First-principles data

With r2SCAN, we obtain for UCuSb2 [P21/m] a Cu-site V_zz of -0.63 ×10²¹ V/m², an EFG asymmetry parameter η at the Cu site of 0.49, a modulus of the copper nuclear quadrupole coupling e²Qq/h of 3.37 MHz and a max. NQR freq. (Cu) of 1.75 MHz.